DFT results

compound	case	method	remark	nuclear quadrupole coupling constant C_Q of ¹⁷O [MHz]
a-InGaZnO₄ cooled at a rate of 3 × 10¹² K/s	O atom (bonded to 1 Ga and 3 Zn; 3.26 Å from the defect) at an O vacancy holding one H (charge -1; as H on metal; the missing O was bonded to 2 In and 1 Zn; nearest metals Zn at 1.4 Å, Ga at 1.5 Å, In at 2.4 Å, Zn at 2.9 Å and Zn at 3.5 Å)	HSE06 on r2SCAN geometries	such values missed their lab check; a learned potential made the glass; metals trap two of the electrons, and in HSE06 such forms are almost never as stable as charge +1; the sign means little, as η is near 1	-2.66